Calculated properties

gas-phase oxidative addition of NH$_3$ to CoCl$_2$ to form CoH(NH$_2$)Cl$_2$
functional: ωB97X-D3(BJ)
atomic charge of Co in the first reactant from Hirshfeld population analysis: 0.44 e
N–H bond length (reacting bond, second reactant): 1.01 Å
N-H Mayer BO (reacting bond, reactant 2): 1.00
Hirshfeld partial charge on the N atom of the second reactant: -0.33 e

the gas-phase oxidative addition CoCp(CO) + Si2H6 → Co(SiH3)2Cp(CO)
functional: ωB97X-D3(BJ)
atomic charge of Co in the first reactant from Hirshfeld population analysis: 0.15 e
d(Si–Si) of the reacting bond in the second reactant: 2.33 Å
MBO(Si–Si) for the reacting bond in the second reactant: 0.95
Hirshfeld charge q(Si) at the reaction centre of the second reactant: 0.2 e

gas-phase oxidative addition of H$_2$O to Co(CO)$_3$ to form CoH(OH)(CO)$_3$
functional: ωB97X-D3(BJ)
atomic charge of Co in the first reactant from Hirshfeld population analysis: 0.06 e
O–H bond length (reacting bond, second reactant): 0.96 Å
O-H Mayer BO (reacting bond, reactant 2): 1.00
Hirshfeld partial charge on the O atom of the second reactant: -0.33 e